{"compound": "freestanding (-111)-oriented monoclinic ZrO2 (P21/c) thin film with a thickness of 6 cation layers", "system": "clean, 1 Hf-for-Zr substitution per surface cell of 44 Å², dopants in the middle layers", "method": "PBEsol on r2SCAN+rVV10 geometries", "remark": "not checked against measurements", "solution energy (taking up monoclinic HfO2 and giving off monoclinic ZrO2) [eV per Hf]": 0.008, "magnitude of the change on doping in the vacuum-level step [eV]": 0.02}
{"compound": "a free-standing (101) film of 6 cation layers cut from anatase (I41/amd) TiO2", "system": "2×1 cell, bare, doped with 1 Hf for Ti per 39 Å² cell, dopants in the outermost cation layer", "method": "one-shot HSE06 on r2SCAN+rVV10 orbitals and geometries", "remark": "not checked against measurements", "solution energy (taking up monoclinic HfO2 and giving off rutile TiO2) [eV per Hf]": 0.380}